Within r²SCAN+rVV10, K2HgRuCl6 (No. 225) is found to have an average volume per atom of 26.3 Å3/atom.